hydroxylated bixbyite In₂O₃(111) surface with a bridging OH density of 3.4 nm⁻², reaction O-H* + O-GaEt2* → (O)2GaEt* + C2H6 (later ligand exchange; following O-H* + GaEt3 → O-GaEt2* + C2H6; the grafted Ga is bonded to one O and one OH of the surface), lateral cell area of 1.78 nm²
functional: r²SCAN+rVV10
zero-point correction to the activation barrier: -0.14 eV
difference in zero-point energy between the separated products and the reactant state (products minus reactant): -0.05 eV

bare Ge(001)-2×1 surface, reaction SbH3(g) → SbH2* + H* (dissociative adsorption; SbH2 goes to the Ge atom and H to the Sn atom) at the two atoms of one dimer (bare Ge and bare Sn), lateral cell area of 2.56 nm²
functional: r²SCAN+rVV10
ZPE correction to the activation barrier, relative to the adsorbed state: -0.08 eV
ΔZPE of the transition state relative to the separated reactants: -0.03 eV
ZPE contribution to the adsorption energy of the precursor state before reaction: 0.05 eV
zero-point correction to ΔE_rxn, from the separated reactants to the product: 0.03 eV

Si0.5Ge0.5(100)-(2×1), with one Cl on each dimer atom, etch step (*Si)GeCl3 + Cl(g) → *Si• + GeCl4(g) (Cl• breaking the last Ge-Si back bond, from the Ge side; once the site has reacted with 2 Cl2), at a site where one Ge atom starts bonded to Cl at 2.17, Cl at 2.18, Cl at 2.19, Si at 2.53 Å, 1.22 nm² cell
functional: r²SCAN+rVV10
remark: includes the strain of a crowded layer; one random arrangement of the alloy
ZPE correction to the activation energy from the adsorbed state: -0.01 eV

otherwise clean GaAs(110) at ε∥ = −1.5%, reaction CH3* + H* → CH4(g) (recombinative desorption) at two bonded surface atoms (Ga-CH3 and As-H), lateral cell area of 1.31 nm²
functional: r²SCAN+rVV10
zero-point correction to the activation barrier: -0.07 eV
difference in zero-point energy between the separated products and the reactant state (products minus reactant): 0.03 eV

uncovered TiN(100) surface, reaction Zr(NMe2)4 → Zr(NMe2)3* + NMe2* (dissociative adsorption), lateral cell area of 1.16 nm²
functional: r²SCAN+rVV10
remark: crowded by its periodic images; its electronic state is in doubt
ZPE correction to the activation barrier, relative to the adsorbed state: -0.03 eV
ΔZPE of the transition state relative to the separated reactants: 0.01 eV

otherwise hydrogen-terminated Si(110) surface, reaction SiH2Cl2(g) → SiHCl2* + H* (dissociative adsorption) at two top atoms that face each other across a trough (bare Si and bare Si), lateral cell area of 1.25 nm²
functional: r²SCAN+rVV10
ZPE correction to the activation barrier, relative to the adsorbed state: -0.05 eV
ΔZPE of the transition state relative to the separated reactants: -0.04 eV
ZPE contribution to the adsorption energy of the precursor state before reaction: 0.00 eV
zero-point correction to ΔE_rxn, from the separated reactants to the product: 0.03 eV

hydroxylated hexagonal La2O3(0001), with 10.0 OH per nm², etch step *La + *OH + HF(g) → *La-F + H2O(g) (HF turning OH into H2O), 1.20 nm² slab model
functional: r²SCAN+rVV10
remark: the saddle covers only a later part of the step; the surface has many forms, and lower ones may exist; the surface is metastable, as it has a lower form
zero-point correction to the activation barrier (from the start of the path): 0.01 eV
ZPE(TS) − ZPE(separated reactants): 0.13 eV

fluorinated monoclinic ZrO2(-111), with 18.0 F per nm², ligand transfer F* + TiCl4 → Cl* + TiFCl3, which hands Cl to a top Zr atom (originally bonded to 5 F and 3 O; already with 2 Cl in place of as many F), 1.33 nm² cell
functional: r²SCAN+rVV10
remark: a ligand has nearly transferred in the adsorbed state; other bonds change too; the saddle covers only part of the step; the starting surface has a lower form; the surface is metastable, as it has a lower form
ZPE correction to the activation energy from the adsorbed state: 0.00 eV

uncovered GaN(101̄0) surface, reaction WF6 → WF5* + F* (dissociative adsorption), lateral cell area of 0.99 nm²
functional: r²SCAN+rVV10
remark: the saddle covers only a later part of the step
ZPE correction to the activation barrier, relative to the adsorbed state: -0.02 eV
ΔZPE of the transition state relative to the separated reactants: 0.01 eV

hydroxylated α-cristobalite SiO₂(101) (single silanols, 4.9 OH/nm²), reaction O-SiH2(NEt2)* + H2O2 → O-SiH2(OOH)* + HNEt2 (co-reactant's ligand exchange; following O-H* + SiH2(NEt2)2 → O-SiH2(NEt2)* + HNEt2; the grafted Si is bonded to one O of the surface), lateral cell size 1.63 nm²
functional: r²SCAN+rVV10
remark: other bonds change too
ZPE correction to the activation energy relative to the adsorbed state: -0.07 eV
zero-point energy of the transition state relative to that of the isolated reactants: 0.01 eV
zero-point energy correction to the reaction energy (separated reactants to separated products): 0.07 eV

β-Si₃N₄(0001) slab whose surface carries 6.0 F atoms and 6.0 NH species per nm², ligand transfer F* + Hacac → acac* + HF, which hands acac to a top Si atom (originally bonded to 3 N and 1 F), A = 1.50 nm² per surface cell
functional: r²SCAN+rVV10
ZPE correction to the activation energy from the adsorbed state: -0.09 eV
zero-point correction to the apparent activation barrier, measured from the separated reactants: -0.08 eV
zero-point energy contribution to the adsorption energy prior to reaction: 0.01 eV
zero-point energy correction to the reaction energy, from separated reactants to separated products: -0.11 eV

Ge(111) with one F on each top Ge atom, etch step Cl2(g) → Cl (on its neighbour Ge) + Cl (on the site's own Ge), with the surface's Ge-Ge (the named bond) parted (the first reaction of Cl2 near the Ge-Ge back bond of (*Ge)2GeF2; once the site has reacted with 1 F2), A = 1.25 nm² per surface cell
functional: r²SCAN+rVV10
remark: an adsorbed atom starts beneath the surface
ZPE correction to the activation energy from the adsorbed state: -0.01 eV
zero-point correction to the apparent activation barrier, measured from the separated reactants: 0.01 eV
zero-point energy contribution to the adsorption energy prior to reaction: 0.02 eV
change in zero-point energy from the separated reactants to the product: 0.03 eV

(010)-oriented β-Ga₂O₃ with a hydroxylated surface, 5.8 terminal and 5.8 bridge-bonded OH per nm², reaction O-SnMe3* + H2O → O-SnMe2(OH)* + CH4 (co-reactant's ligand exchange; following O-H* + SnMe4 → O-SnMe3* + CH4; the grafted Sn is bonded to one O of the surface), lateral cell area of 1.37 nm²
functional: r²SCAN+rVV10
ZPE correction to the activation barrier, relative to the adsorbed state: -0.14 eV
ΔZPE of the transition state relative to the separated reactants: 0.00 eV
ZPE contribution to the adsorption energy of the precursor state before reaction: 0.14 eV
zero-point energy correction to the reaction energy from the separated reactants to the separated products: 0.07 eV

pristine rutile GeO₂(110), etch step PF3(g) → F (on 1 Ge) + PF2 (on 1 O) (PF3 breaking its P-F bond), 1.07 nm² slab model
functional: r²SCAN+rVV10
remark: sensitive to the slab's thickness
zero-point energy correction to the barrier relative to the adsorbed reactant: -0.05 eV
ZPE(TS) − ZPE(separated reactants): 0.01 eV
zero-point contribution to the adsorption energy of the reactant: 0.06 eV
zero-point vibrational energy (ZPVE) contribution to the reaction energy from isolated reactants to product: 0.04 eV

bare anatase TiO2(101), reaction SiH(NMe2)3 → SiH(NMe2)2* + NMe2* (dissociative adsorption), 1.16 nm² cell
functional: r²SCAN+rVV10
ZPE correction to the activation energy relative to the adsorbed state: -0.03 eV
zero-point energy of the transition state relative to that of the isolated reactants: 0.01 eV
zero-point vibrational energy (ZPVE) correction to the adsorption energy prior to reaction: 0.04 eV
zero-point-energy change from the separated reactants to the product: 0.00 eV

4H-SiC(0001), with one H on each top Si atom, reaction Si-H* + SiH3(NiPr2) → Si-SiH3* + HNiPr2 (ligand exchange on a hydrogen-ended surface), 0.98 nm² cell
functional: r²SCAN+rVV10
remark: on the hexagonally stacked one of this polytype's two terraces
ZPE correction to the activation energy relative to the adsorbed state: 0.08 eV
zero-point energy of the transition state relative to that of the isolated reactants: 0.07 eV
zero-point vibrational energy (ZPVE) correction to the adsorption energy prior to reaction: 0.00 eV
zero-point energy correction to the reaction energy (separated reactants to separated products): 0.06 eV

otherwise clean GaSb(110), reaction AsH2C(CH3)3(g) + Cl* → AsHC(CH3)3* + HCl(g) (exchange with a surface group; the molecule's H atom bonds to the surface group's Cl atom, and the rest of the molecule stays on the surface) at a surface Ga atom, a neighbouring Sb bears H, 1.58 nm² cell
functional: r²SCAN+rVV10
ZPE correction to the activation barrier, relative to the adsorbed state: -0.05 eV
ΔZPE of the transition state relative to the separated reactants: -0.03 eV
ZPE contribution to the adsorption energy of the precursor state before reaction: 0.02 eV
zero-point energy correction to the reaction energy from the separated reactants to the separated products: -0.06 eV

clean GaAs (110) facet, reaction AsH3(g) → AsH2* + H* (dissociative adsorption; AsH2 goes to the Al atom and H to the As atom) at two bonded surface atoms (bare Al and bare As), lateral cell area of 1.35 nm²
functional: r²SCAN+rVV10
ZPE correction to the activation barrier, relative to the adsorbed state: -0.10 eV
ΔZPE of the transition state relative to the separated reactants: -0.04 eV
ZPE contribution to the adsorption energy of the precursor state before reaction: 0.06 eV
zero-point correction to ΔE_rxn, from the separated reactants to the product: 0.01 eV

clean AlAs (110) facet, reaction Mg (adatom) + Al (top layer) → Mg (top layer) + Al (adatom) (an adatom's exchange into the top layer), lateral cell area of 1.36 nm²
functional: r²SCAN+rVV10
zero-point correction to the activation barrier: -0.02 eV

adsorbate-free Nb(110), reaction H2O → OH* + H* (dissociative adsorption), lateral cell area of 1.23 nm²
functional: r²SCAN+rVV10
ZPE correction to the activation barrier, relative to the adsorbed state: -0.15 eV
ΔZPE of the transition state relative to the separated reactants: -0.08 eV
ZPE contribution to the adsorption energy of the precursor state before reaction: 0.07 eV
zero-point correction to ΔE_rxn, from the separated reactants to the product: -0.03 eV

α-AlF3(01-12) with one added AlF3 unit, ligand transfer F* + TiCl4 → Cl* + TiFCl3, which hands Cl to the added Al atom (originally bonded to 5 F; already with 1 Cl in place of as many F), 1.92 nm² cell
functional: r²SCAN+rVV10
ZPE correction to the activation energy from the adsorbed state: -0.05 eV
zero-point correction to the apparent activation barrier, measured from the separated reactants: -0.02 eV
zero-point energy contribution to the adsorption energy prior to reaction: 0.04 eV
zero-point energy correction to the reaction energy, from separated reactants to separated products: -0.01 eV

W(110)-(2×1)-O surface (0.5 ML, threefold hollow sites), reaction MeOH → OMe* + H* (dissociative adsorption), lateral cell area of 1.13 nm²
functional: r²SCAN+rVV10
ZPE correction to the activation barrier, relative to the adsorbed state: -0.14 eV
ΔZPE of the transition state relative to the separated reactants: -0.07 eV
ZPE contribution to the adsorption energy of the precursor state before reaction: 0.08 eV
zero-point correction to ΔE_rxn, from the separated reactants to the product: 0.04 eV

bare amorphous InGaZnO4, etch step *In + *OH + HCl(g) → *In-Cl + H2O(g) (HCl turning OH into H2O, with its Cl going to In; once the site has reacted with 1 HCl), 1.16 nm² cell
functional: r²SCAN+rVV10
remark: one patch of a glass that a learned potential made; the path doesn't form the gaseous product; the reference surface relaxed to a lower form
ZPE correction to the activation energy from the adsorbed state: -0.06 eV
zero-point correction to the apparent activation barrier, measured from the separated reactants: -0.02 eV

H-covered InN(000-1), reaction Ga(C2H5)3(g) + H* → Ga(C2H5)2* + C2H6(g) (exchange with a surface group; the molecule's C atom bonds to the surface group's H atom, and the rest of the molecule stays on the surface) at a surface N atom, H on three top atoms in four, 1.30 nm² cell
functional: r²SCAN+rVV10
ZPE correction to the activation barrier, relative to the adsorbed state: -0.13 eV
ΔZPE of the transition state relative to the separated reactants: -0.12 eV
ZPE contribution to the adsorption energy of the precursor state before reaction: 0.01 eV
zero-point energy correction to the reaction energy from the separated reactants to the separated products: -0.02 eV

OH/H-terminated AlN(101̄0) (one OH per surface Al, one H per surface N), etch step *Al + *NH + HF(g) + HF(g) → *Al-F + *NH-H + HF(g) (HF splitting its H-F bond over Al and NH, with a second HF as the proton's relay), 0.93 nm² slab model
functional: r²SCAN+rVV10
remark: other bonds change too; the saddle covers only a later part of the step; the surface is metastable, as it has a lower form
zero-point energy correction to the barrier relative to the adsorbed reactant: 0.01 eV
ZPE(TS) − ZPE(separated reactants): 0.14 eV